Computed values

bare W(110) slab, tetrakis(ethylmethylamido)hafnium adsorbed on a full inhibitor layer of butanal (bound by butanal → C4H7O* + ½ H2; 4.0 per nm²), less one molecule per cell,, 1.48 nm² cell, gas at 10 Pa by transition-state theory on r2SCAN+rVV10 (remark: not checked against measurements; with estimated vibrations) -> common logarithm of the fraction of sites occupied by the intact molecule at equilibrium at 250 °C, disregarding reactions -6.7
bare Ru(0001) slab, (cyclopentadienyl)tris(dimethylamido)hafnium adsorbed on a full inhibitor layer of acetic acid (bound by AcOH → C2H3O2* + ½ H2; 7.6 per nm²), 1.57 nm² cell, gas at 10 Pa by transition-state theory on rev-vdW-DF2//r2SCAN+rVV10 (remark: not checked against measurements; with estimated vibrations) -> common logarithm of the fraction of sites occupied by the intact molecule at equilibrium at 250 °C, disregarding reactions -11.3
hydroxylated monoclinic ZrO2(-111) facet bearing 4.5 bridging OH groups per square nanometer, bis(ethylcyclopentadienyl)ruthenium adsorbed on a full inhibitor layer of butanethiol (bound by BuSH + OH* → C4H9S* + H2O; 3.0 per nm²), 1.33 nm² cell, gas at 10 Pa by transition-state theory on r2SCAN+rVV10 (remark: not checked against measurements; with estimated vibrations) -> common logarithm of the fraction of sites occupied by the intact molecule at equilibrium at 250 °C, disregarding reactions -6.6
amorphous SiO2 with 4.1 OH/nm², tricarbonyl(trimethylenemethane)ruthenium adsorbed on a full inhibitor layer of (tert-butyl)(dimethylamino)dimethylsilane (bound by SiMe2(tBu)(NMe2) + H* → SiC6H15* + C2H7N; 2.1 per nm²), less one molecule per cell,, 1.45 nm² cell, gas at 10 Pa by transition-state theory on r2SCAN+rVV10 (remark: not checked against measurements; one patch of a glass that a learned potential made; the slab has a lower form; with estimated vibrations) -> common logarithm of the fraction of sites occupied by the intact molecule at equilibrium at 250 °C, disregarding reactions -8.1